{"compound": "FeOCl", "space_group": "Pmmn", "method": "r2SCAN+U", "highest magnetic moment on any atom [μB]": 3.90, "μ_0M_s [T]": 0.00, "FM stabilisation energy against the most favourable competing order [meV per magnetic atom]": -108}
{"compound": "V2OF5", "space_group": "C2", "method": "r2SCAN+U", "highest magnetic moment on any atom [μB]": 1.54, "μ_0M_s [T]": 0.26, "FM stabilisation energy against the most favourable competing order [meV per magnetic atom]": 2}
{"compound": "RbFeCl4", "space_group": "I4_1/a", "method": "r2SCAN+U", "highest magnetic moment on any atom [μB]": 3.92, "μ_0M_s [T]": 0.00, "FM stabilisation energy against the most favourable competing order [meV per magnetic atom]": -1}
{"compound": "UGeSe", "space_group": "P4/nmm", "method": "PBE", "highest magnetic moment on any atom [μB]": 1.98, "μ_0M_s [T]": 0.00, "Fermi-level spin polarization magnitude [%]": 0.0, "FM stabilisation energy against the most favourable competing order [meV per magnetic atom]": -13, "measured": "UGeSe (UGeTe type, I4/mmm): ordered moment = 0.3 μB (for U)"}